Simulation summary

orthorhombic SnRhAgS4 (Imma) / r2SCAN / mean vibrational wavenumber of the Ag sublattice 84 cm-1 / mean vibrational wavenumber of the Rh sublattice 196 cm-1 / mean vibrational wavenumber of the Sn sublattice 141 cm-1 / mean vibrational wavenumber of the S sublattice 279 cm-1
brownmillerite-type GaMnSr2O5 / r2SCAN+U and HSE06 / highest polar longitudinal optical phonon frequency 735 cm-1